Calculated properties

Formula	Case	Method	Remark	Result
single Pd atom adsorbed on Mo(211)	-	transition-state theory on r2SCAN+rVV10	this method missed its lab check on barriers; the slab's magnetism may be an artefact	per-path rate constant for hopping in the direction with the second-lowest barrier at 25 °C 3.5e-10 s⁻¹; per-path rate constant for hopping in the direction with the second-lowest barrier at 100 °C 7.9e-06 s⁻¹; per-path rate constant for hopping in the direction with the second-lowest barrier at 250 °C 0.71 s⁻¹; per-path rate constant for hopping in the direction with the second-lowest barrier at 400 °C 400 s⁻¹
a-MgAl2O4	one H2 molecule, at one cell's lowest site, centred 2.46 Å from the nearest atom of the undisturbed glass, closest contact H to O 2.40 Å	r2SCAN+rVV10	not checked against measurements; a learned potential made the glass	solution energy (relative to the free gas, negative if bound) 0.19 eV; zero-point energy (ZPE) contribution to the energy of solution 0.15 eV
aluminum fluoride	Al PKA, α-AlF3 structure, bonded to 6 F, 176-atom cell at 0 K, kicked along [1 -0.14 -0.86 -0.18], 22° from pointing at a bonded neighbour, on a line that passes 0.5 Å from the F atom 4.1 Å ahead	r2SCAN molecular dynamics	-	max. PKA displacement (E_PKA = 42.8 eV) 4.10 Å; max. PKA displacement (E_PKA = 51.4 eV) 4.37 Å; max. PKA displacement (E_PKA = 56.3 eV) 4.45 Å; max. PKA displacement (E_PKA = 61.6 eV) 4.53 Å
a-W45Si30C25	melt-quenched	LDA on PBEsol geometries	some light atoms bonded to each other; not fully relaxed; a learned potential made the glass	total DOS per atom at the Fermi energy 0.39 states/(eV atom)
amorphous HfO2 on monolayer WS2	Hf atom (bonded to 6 O at 2.02 to 2.46 Å; 2.1 Å from the defect's centre; 2.0 Å into the amorphous HfO2 from the interface) at an O dangling bond (backed by one Hf) (charge -1; 2.0 Å into the amorphous HfO2 from the interface) in a stack	PBEsol ΔSCF on HSE06+D3(BJ) geometries	atoms' shifts narrowly missed their lab check; one small model of the interface; the frozen core made Hf's shifts 21% too large in test molecules	Hf 4f CLS vs. the same atom with the defect absent -0.18 eV; initial-state term of ΔEB(Hf 4f) relative to the same atom in the defect-free model -0.15 eV; final-state (screening) contribution to the Hf 4f binding energy shift relative to the same atom in the defect-free structure -0.03 eV
Zn-Zr co-doped h-BN-like AlN (16.7% Zn, 16.7% Zr of cation sites), constrained to be planar	clamped to the wurtzite phase's (0001) plane at -2% biaxial strain, one quasi-random Al32Zn8Zr8N48 cell	LDA	not checked against measurements	a-axis lattice parameter 3.136 Å; c lattice parameter 4.723 Å
silicon	complex of a substitutional In impurity and a substitutional Se impurity, net spin 0 μB at charge +1 and 1 μB at charge 0	r2SCAN + one-dimensional multiphonon theory with HSE06 coupling	from an extrapolated curve; other routes probably dominate; such values missed their lab check badly, and real capture can be far faster	electron capture cross section by direct multiphonon emission at 300 K for the defect in charge state +1 7.8e-15 cm²
Ga-Zn-O in the amorphous phase (Ga:Zn at. ratio 1:1)	Ga atom (with a share of the trapped electrons; neighbours O at 1.85, 1.96 and 2.31 Å; nearest metal Zn at 2.47 Å; 2.63 Å from the defect) at an O vacancy holding one H (charge -1; as H on metal; the missing O was bonded to 2 Ga and 1 Zn; nearest metals Ga at 1.9 Å, Zn at 2.1 Å, Ga at 2.6 Å, Zn at 3.0 Å and Zn at 3.1 Å)	HSE06 ΔSCF on r2SCAN geometries	not checked against measurements; a learned potential made the glass; metals trap two of the electrons; without the cell's charged background, about 0.2 eV higher per unit of positive charge	Ga 2p chemical shift in binding energy, referenced to the average of all Ga sites in the defect-free film -0.21 eV